Computed values

Task: estimate the ωB97M-V/SMD//B3LYP-D4 with no outer waters result for aqueous [Hf(C2H2O3)(OH)2(H2O)3] (pentagonal bipyramidal, singlet, ligand bound by 1 alcohol O and 1 carboxyl O; ligand, in any protonation state: glycolate).
Answer: Wiberg bond order from Hf to the ligand's alcohol O 0.69, Wiberg bond order from Hf to the ligand's carboxyl O 0.48, lowest Wiberg bond order from Hf to hydroxide 0.73, highest Wiberg bond order from Hf to hydroxide 0.83, lowest Wiberg bond order from Hf to water 0.30 and highest Wiberg bond order from Hf to water 0.31